r2SCAN+U gives orthorhombic CoVReO₇ [#36] a volume of 19 A^3/atom.